{"formula": "MgCoGe2", "sg": "Cmcm", "xc": "DFT-r2SCAN", "resistivity × MFP, worst axis [×10⁻¹⁶ Ω m²]": 21.1}
{"formula": "Ca2HfPt4Ga3", "sg": "P-4m2", "xc": "DFT-r2SCAN", "resistivity × MFP, worst axis [×10⁻¹⁶ Ω m²]": 55.6}
{"formula": "Ti6MnSn2", "sg": "P-62m", "xc": "DFT-r2SCAN", "resistivity × MFP, worst axis [×10⁻¹⁶ Ω m²]": 38.2}
{"formula": "Ag2Ni2SbO6", "sg": "C2/m", "xc": "r2SCAN+U", "resistivity × MFP, worst axis [×10⁻¹⁶ Ω m²]": 164}
{"formula": "Pt11Ga5", "sg": "P2/m", "xc": "DFT-r2SCAN", "resistivity × MFP, worst axis [×10⁻¹⁶ Ω m²]": 44.9}
{"formula": "ScV3B8", "sg": "P6/mmm", "xc": "DFT-r2SCAN", "resistivity × MFP, worst axis [×10⁻¹⁶ Ω m²]": 21.2}
{"formula": "Cu6ZnGe", "sg": "P-6m2", "xc": "DFT-r2SCAN", "resistivity × MFP, worst axis [×10⁻¹⁶ Ω m²]": 10.8}
{"formula": "SmNiGa", "sg": "Pnma", "xc": "DFT-r2SCAN", "resistivity × MFP, worst axis [×10⁻¹⁶ Ω m²]": 21.1}
{"formula": "Sc2RuB6", "sg": "Pbam", "xc": "DFT-r2SCAN", "resistivity × MFP, worst axis [×10⁻¹⁶ Ω m²]": 104}
{"formula": "Ag3Zn3Al2", "sg": "C2/m", "xc": "DFT-r2SCAN", "resistivity × MFP, worst axis [×10⁻¹⁶ Ω m²]": 17.9}
{"formula": "ScCuBeP2", "sg": "P3m1", "xc": "DFT-r2SCAN", "resistivity × MFP, worst axis [×10⁻¹⁶ Ω m²]": 195}
{"formula": "Ba6Cd2In", "sg": "Fmmm", "xc": "DFT-r2SCAN", "resistivity × MFP, worst axis [×10⁻¹⁶ Ω m²]": 39.0}
{"formula": "Sr2AuGa4Al3", "sg": "P-4m2", "xc": "DFT-r2SCAN", "resistivity × MFP, worst axis [×10⁻¹⁶ Ω m²]": 29.6}
{"formula": "PdAuTe4", "sg": "P2/m", "xc": "r2SCAN+rVV10", "resistivity × MFP, worst axis [×10⁻¹⁶ Ω m²]": 17.9}
{"formula": "Ti6BBi2", "sg": "P-62m", "xc": "DFT-r2SCAN", "resistivity × MFP, worst axis [×10⁻¹⁶ Ω m²]": 98.1}
{"formula": "MgPd5Cu4", "sg": "P4/mmm", "xc": "DFT-r2SCAN", "resistivity × MFP, worst axis [×10⁻¹⁶ Ω m²]": 16.3}
{"formula": "Ca2FeAuN", "sg": "P4/mmm", "xc": "DFT-r2SCAN", "resistivity × MFP, worst axis [×10⁻¹⁶ Ω m²]": 17.9}
{"formula": "Y2RhIrSi2", "sg": "Pmc21", "xc": "DFT-r2SCAN", "resistivity × MFP, worst axis [×10⁻¹⁶ Ω m²]": 33.7}
{"formula": "Cu4Zn", "sg": "C2/m", "xc": "DFT-r2SCAN", "resistivity × MFP, worst axis [×10⁻¹⁶ Ω m²]": 7.57}
{"formula": "CaAg2In2", "sg": "C2/m", "xc": "DFT-r2SCAN", "resistivity × MFP, worst axis [×10⁻¹⁶ Ω m²]": 16.7}
{"formula": "AmSeS", "sg": "P21/c", "xc": "DFT-r2SCAN", "resistivity × MFP, worst axis [×10⁻¹⁶ Ω m²]": 31.1, "transport spin polarisation [%]": -46}
{"formula": "YCu3Zn2", "sg": "Cmmm", "xc": "DFT-r2SCAN", "resistivity × MFP, worst axis [×10⁻¹⁶ Ω m²]": 11.3}
{"formula": "BaZn12", "sg": "I4/mmm", "xc": "DFT-r2SCAN", "resistivity × MFP, worst axis [×10⁻¹⁶ Ω m²]": 21.0}
{"formula": "Na3Mn2CrTe6", "sg": "C2/m", "xc": "r2SCAN+rVV10", "resistivity × MFP, worst axis [×10⁻¹⁶ Ω m²]": 88.3, "transport spin polarisation [%]": 100}